Calculated properties

Within DFT (PBEsol), Sr2SF2 (P-3m1) (remark: doubtful) is found to have a hole effective mass (harmonic mean over directions) of 1.460 m_0. FeMn4 (I4/m) (at p = 8 GPa) was studied in DFT (PBEsol), where its average volume per atom equals 10.2 Å³/atom. Li2MgZnAs2 (P-4m2) (superlattice with 1/1 periodicity) was studied in DFT (PBEsol), where its average volume per atom equals 18.2 Å³/atom. ScAlF6 (Fm-3m) was studied in DFT (PBEsol), where its compression modulus equals 111 GPa.